Calculated properties

Formula & System & Method & Remark & Initial-state indium 1s core-electron binding energy minus its mean value in the film without defects [eV] & Initial-state ΔBE(In 1s) vs. the same atom without the defect [eV] \\
\hline
amorphous InGaZnO4 & In atom (bonded to 6 O; 2.67 Å from the defect) at interstitial H (charge -1; as a hydroxyl; nearest metals Ga at 2.5 Å, In at 2.7 Å, In at 2.9 Å, In at 2.9 Å and Zn at 3.0 Å) & r²SCAN & not checked against measurements; a learned potential made the glass; it may ionize in a larger cell; metals trap two of the electrons, and in HSE06 such forms are almost never as stable as charge +1; includes a lasting rearrangement of the glass; without the cell's charged background, about 0.2 eV higher per unit of positive charge; with the core hole its sign may differ & 0.18 & 0.45 \\